Formula & Case & Functional & Remark & Integrated absorption intensity A gained per cell, as for one IR line of equal height [km/mol] \\
\hline
amorphous SiO2 with 4.1 OH per nm² & gain peak (mostly the antisymmetric Si-O stretch of O bonded to two Si) in the infrared difference spectrum (after less before, reacting groups only, field normal to the surface, 20 cm-1 line width) of the step O-H* + Si(nPr)(OMe)3 → O-Si(OMe)3* + C3H8, 1.5 nm² cell & r2SCAN+rVV10 & not checked against measurements; one small patch, and a learned potential made the glass; the product may have lower forms & 99 \\
(110)-oriented silicon with hydrogen surface termination outside the reaction site & gain peak (mostly the symmetric C-H stretch of CH3 bonded to Si) in the infrared difference spectrum (after less before, reacting groups only, field normal to the surface, 20 cm-1 line width) of the step SiH3CH3(g) → SiH2CH3* + H* (at two bonded surface atoms (bare Si and bare Si)), in-plane cell area of 1.3 nm² & r2SCAN+rVV10 & not checked against measurements; the product may have lower forms & 1.9 \\